Calculated properties

We ran HSE06 hybrid DFT on Sr2Zn3O5 (Immm) and found that its calculated minimum vertical gap between the valence and conduction bands is 2.61 eV and its calculated electronic band gap E_g with SOC included is 2.01 eV.

When ZnPtF6 (R-3) is calculated with HSE06 hybrid DFT, the calculated minimum vertical gap between the valence and conduction bands is 4.36 eV.